compound & symmetry & system & functional & remark & result \\
\hline
α-cristobalite SiO$_{2}$(101) surface with 4.9 single silanol groups per nm² & - & band of the O-H stretch of OH bonded to Si (one mode per cell) at the reacting site before the step O-SiMe3* + Al2Me6 → O-Al2Me5* + SiMe4 (earlier: SiMe3(NMe2) binds at O-H and loses NMe2 as HNMe2), cell area 1.6 nm² & rev-vdW-DF2 & such values missed their lab check in r2SCAN+rVV10 & harmonic frequency ω 3641 cm^-1 \\
otherwise H-covered Si(110) & - & band of the Si-H stretch of SiH bonded to three Si (2 modes per cell) at the reacting site after the step SiH2Cl2(g) → SiH2Cl* + Cl* (at two bonded surface atoms (bare Si and bare Ge)), 1.3 nm² cell & DFT (PBEsol) & the product may have lower forms & mean harmonic wavenumber weighted by IR intensity 2110 cm^-1 \\
HfO2 & Pca21 & Sc on Hf's site next to interstitial H, charge 0, C1 symmetry, local vibrational mode: the 2nd highest of 3, a bend or wag of H across its bond to O & DFT (r2SCAN) & - & harmonic frequency ω 893 cm^-1; harmonic vibrational frequency with ¹⁸O substituted for ¹⁶O at an O site 0.97 Å from the defect H atom 891 cm^-1 \\
β-Si$_{3}$N$_{4}$(0001) with surface densities of 6.0 nm⁻² for NH$_{2}$ and 6.0 nm⁻² for NH & - & band of the bend of CH bonded to two C and Hf (mixed with the C-C stretch of CH bonded to two C and Hf; the 2nd highest in wavenumber of 5 such; 3 modes per cell) at the reacting site after the step N-H* + Hf(MeCp)2Me(OMe) → N-Hf(MeCp)2(OMe)* + CH4, cell area 1.5 nm² & r2SCAN+rVV10 & such values missed their lab check in r2SCAN+rVV10; the product may have lower forms & mean harmonic wavenumber weighted by IR intensity 1260 cm^-1; harmonic wavenumber after deuteration (H → D) 1044 cm^-1 \\